Computed values

We ran r2SCAN meta-GGA on the (001) CsSe$_{3}$Te surface [P2$_{1}$/c, monoclinic] (d$_{slab}$ = 19.6 Å) and found that its CBM depth below vacuum is 3.1 eV.
When the (11$\bar{2}$0) F$_{6}$KP surface [R$\bar{3}$, rhombohedral] (d$_{slab}$ = 7.3 Å) is calculated with HSE12s, the CBM depth below vacuum is 1.2 eV.
When the (010) surface of RbCaBrI2 [P21/m] (9.2 Å film) is calculated with GAM, the CBM depth below vacuum is 2.4 eV.
We ran r2SCAN+D3(BJ)-ATM on the (100) Mg$_{2}$O$_{3}$Sr surface [Immm, orthorhombic] (d$_{slab}$ = 6.7 Å) and found that its CBM depth below vacuum is 1.8 eV.
We ran DFT (PBEsol) on the (11$\bar{2}$0) wurtzite CdO surface (d$_{slab}$ = 7.2 Å) and found that its CBM depth below vacuum is 5.3 eV.
When the (100) GaIn$_{2}$P$_{2}$Sb surface [I$\bar{4}$m2, tetragonal] (d$_{slab}$ = 8.4 Å) is calculated with HISS, the CBM depth below vacuum is 3.8 eV.
We ran vdW-DF3-opt1 on the (110) O$_{7}$Sr$_{2}$Ta$_{2}$ surface [C2/m, monoclinic] (d$_{slab}$ = 11.2 Å) and found that its CBM depth below vacuum is 2.3 eV.
We ran HISS+SOC on the (010) surface of In4AlP2Sb3 [Imm2] (6.6 Å film) and found that its CBM depth below vacuum is 4.5 eV.